Calculated properties

hexagonal AgMnS2 (P6_3/mmc, No. 194) by WC => total magnetic moment per atom 0.51 Bohr magnetons per atom
tetragonal WZnAl2 (I4/mmm, No. 139) by SCAN => DOS near EF (about ±0.2 eV) 0.054 states/eV per atom